BaSnS2 in P2_1/c, #14 / r2SCAN+rVV10 / density-of-states mass of the electrons 1.06 mₑ / electron mass in the lightest direction 0.35 mₑ / electron mass in the heaviest direction 1.79 mₑ / electrons' distance to the next band at their edge 0.35 eV / density-of-states mass of the holes 0.87 mₑ / hole mass in the lightest direction 0.53 mₑ
lithium zinc antimonide in F-43m, #216 / r²SCAN / density-of-states mass of the electrons 1.27 mₑ / electron mass in the lightest direction 0.29 mₑ / electron mass in the heaviest direction 0.29 mₑ / electrons' distance to the next band at their edge 0.20 eV / density-of-states mass of the holes 0.97 mₑ / hole mass in the lightest direction 0.26 mₑ